RuAl (Pm-3m), in tension along [211], other stresses relaxed by r²SCAN (remark: run without spin, though a magnetic state lies lower at the highest stress; past the first instability in r2SCAN) => lateral strain in the [011̄] direction at 15% elongation -4.8 %, lateral strain in the [011̄] direction at 17.5% elongation -5.8 %, lateral strain in the [011̄] direction at 20% elongation -6.7 %, lateral strain in the [011̄] direction at 22.5% elongation -7.7 %, lateral strain in the [011̄] direction at 25% elongation -8.8 %, lateral strain in the [011̄] direction at 27.5% elongation -10.1 %
GaP (F4̄3m, No. 216), under uniaxial tension along [110], all other stress components relaxed by r²SCAN => lateral strain in the [001] direction at 1% elongation -0.4 %, lateral strain in the [001] direction at 2.5% elongation -1.1 %, lateral strain in the [001] direction at 5% elongation -2.1 %, lateral strain in the [001] direction at 7.5% elongation -3.3 %, lateral strain in the [001] direction at 10% elongation -4.4 %, lateral strain in the [001] direction at 12.5% elongation -5.6 %
ZnO (P6₃mc, No. 186), wurtzite, uniaxial tension along [21̄1̄0], all other stress components relaxed by r²SCAN => transverse strain perpendicular to the loading direction and to [0001] at 15% tensile strain -8.1 %, transverse strain perpendicular to the loading direction and to [0001] at 17.5% tensile strain -9.9 %, transverse strain perpendicular to the loading direction and to [0001] at 18.8% tensile strain -11.0 %, transverse strain perpendicular to the loading direction and to [0001] at 20% tensile strain -12.2 %
AlN (P6₃mc, No. 186), wurtzite, [0001] tension at a fixed hydrostatic pressure of 4 GPa, other stress components relaxed, stress and strain relative to the hydrostatic state by r²SCAN => transverse strain perpendicular to the loading direction and to [21̄1̄0] at 1% tensile strain -0.2 %, transverse strain perpendicular to the loading direction and to [21̄1̄0] at 2.5% tensile strain -0.5 %, transverse strain perpendicular to the loading direction and to [21̄1̄0] at 5% tensile strain -0.8 %, transverse strain perpendicular to the loading direction and to [21̄1̄0] at 7.5% tensile strain -1.1 %, transverse strain perpendicular to the loading direction and to [21̄1̄0] at 10% tensile strain -1.3 %, transverse strain perpendicular to the loading direction and to [21̄1̄0] at 12.5% tensile strain -1.5 %
Ta (Im3̄m, No. 229), under uniaxial tension along [110], all other stress components relaxed by r²SCAN => transverse strain perpendicular to the loading direction and to [001] at 1% tensile strain -0.2 %, transverse strain perpendicular to the loading direction and to [001] at 2.5% tensile strain -0.5 %, transverse strain perpendicular to the loading direction and to [001] at 5% tensile strain -0.9 %, transverse strain perpendicular to the loading direction and to [001] at 7.5% tensile strain -0.8 %
Si (Fd3̄m, No. 227), under uniaxial compression along [110], all other stress components relaxed by r²SCAN => lateral strain in the [001] direction at 0.8% axial compression 0.3 %, lateral strain in the [001] direction at 2% axial compression 0.7 %, lateral strain in the [001] direction at 4% axial compression 1.3 %, lateral strain in the [001] direction at 6% axial compression 1.9 %, lateral strain in the [001] direction at 8% axial compression 2.6 %, lateral strain in the [001] direction at 10% axial compression 3.1 %
MoSi₂ (I4/mmm, No. 139), C11b, tension ∥ [100], all other σ_ij = 0 by r²SCAN => lateral strain in the [010] direction at 1% elongation -0.2 %, lateral strain in the [010] direction at 2.5% elongation -0.6 %, lateral strain in the [010] direction at 5% elongation -1.1 %, lateral strain in the [010] direction at 7.5% elongation -1.6 %, lateral strain in the [010] direction at 10% elongation -2.1 %, lateral strain in the [010] direction at 12.5% elongation -2.6 %
NiAl (Pm3̄m, No. 221), under uniaxial tension along [111], all other stress components relaxed by r²SCAN (remark: past the first instability in r2SCAN) => lateral strain in the [11̄0] direction at 15% elongation -2.9 %, lateral strain in the [11̄0] direction at 17.5% elongation -3.4 %, lateral strain in the [11̄0] direction at 20% elongation -3.9 %, lateral strain in the [11̄0] direction at 22.5% elongation -4.3 %, lateral strain in the [11̄0] direction at 25% elongation -4.8 %, lateral strain in the [11̄0] direction at 27.5% elongation -5.2 %
Ge (Fd3̄m, No. 227), relaxed [100] tensile loading at a fixed hydrostatic pressure of 8 GPa, with the pressurized crystal as the stress and strain reference by r²SCAN => transverse strain perpendicular to the loading direction and to [010] at 1% tensile strain -0.3 %, transverse strain perpendicular to the loading direction and to [010] at 2.5% tensile strain -0.8 %, transverse strain perpendicular to the loading direction and to [010] at 5% tensile strain -1.5 %, transverse strain perpendicular to the loading direction and to [010] at 7.5% tensile strain -2.1 %, transverse strain perpendicular to the loading direction and to [010] at 10% tensile strain -2.7 %, transverse strain perpendicular to the loading direction and to [010] at 12.5% tensile strain -3.2 %
InP (F4̄3m, No. 216), under uniaxial tension along [111], all other stress components relaxed by r²SCAN => transverse strain perpendicular to the loading direction and to [11̄0] at 1% tensile strain -0.2 %, transverse strain perpendicular to the loading direction and to [11̄0] at 2.5% tensile strain -0.5 %, transverse strain perpendicular to the loading direction and to [11̄0] at 5% tensile strain -1.0 %, transverse strain perpendicular to the loading direction and to [11̄0] at 7.5% tensile strain -1.4 %, transverse strain perpendicular to the loading direction and to [11̄0] at 10% tensile strain -1.7 %, transverse strain perpendicular to the loading direction and to [11̄0] at 12.5% tensile strain -1.9 %
PtAl₂ (Fm3̄m, No. 225), fluorite structure, uniaxial tension along [110], all other stress components relaxed by r²SCAN => lateral strain in the [001] direction at 15% elongation -3.5 %, lateral strain in the [001] direction at 17.5% elongation -3.7 %
GaAs (F4̄3m, No. 216), ordered alloy with Si substituting for 1 of 8 Ga atoms, neutral Ga₇SiAs₈ supercell, space group F4̄3m, uniaxial tension along [111], all other stress components relaxed by r²SCAN => lateral strain in the [11̄0] direction at 15% elongation -2.1 %, lateral strain in the [11̄0] direction at 17.5% elongation -2.2 %, lateral strain in the [11̄0] direction at 18.8% elongation -2.2 %, lateral strain in the [11̄0] direction at 20% elongation -2.2 %
GaN (P63mc), wurtzite structure, under a constant hydrostatic pressure of 4 GPa, in tension along [0001], other stresses relaxed, stress and strain counted from the hydrostatic state by r²SCAN => lateral strain in the [21̄1̄0] direction at 15% elongation -1.5 %, lateral strain in the [21̄1̄0] direction at 16.2% elongation -1.4 %, lateral strain in the [21̄1̄0] direction at 17.5% elongation -1.3 %
CoSi₂ (Fm3̄m, No. 225), fluorite structure, uniaxial compression along [110], other stress components relaxed by r²SCAN (remark: past the first instability in r2SCAN) => lateral strain in the [001] direction at 6% axial compression 4.1 %, lateral strain in the [001] direction at 8% axial compression 5.5 %, lateral strain in the [001] direction at 10% axial compression 6.9 %, lateral strain in the [001] direction at 12% axial compression 8.0 %, lateral strain in the [001] direction at 12.5% axial compression 8.3 %, lateral strain in the [001] direction at 13% axial compression 8.6 %
W (Im3̄m, No. 229), relaxed [100] tensile loading at a fixed hydrostatic pressure of 8 GPa, with the pressurized crystal as the stress and strain reference by r²SCAN => lateral strain in the [010] direction at 1% elongation -0.3 %, lateral strain in the [010] direction at 2.5% elongation -0.7 %, lateral strain in the [010] direction at 5% elongation -1.4 %, lateral strain in the [010] direction at 7.5% elongation -2.1 %, lateral strain in the [010] direction at 10% elongation -2.8 %, lateral strain in the [010] direction at 12.5% elongation -3.7 %
WSi₂ (I4/mmm, No. 139), C11b, tension ∥ [100], all other σ_ij = 0 by r²SCAN => transverse strain perpendicular to the loading direction and to [010] at 1% tensile strain -0.1 %, transverse strain perpendicular to the loading direction and to [010] at 2.5% tensile strain -0.3 %, transverse strain perpendicular to the loading direction and to [010] at 5% tensile strain -0.6 %, transverse strain perpendicular to the loading direction and to [010] at 7.5% tensile strain -0.9 %, transverse strain perpendicular to the loading direction and to [010] at 10% tensile strain -1.1 %, transverse strain perpendicular to the loading direction and to [010] at 12.5% tensile strain -1.3 %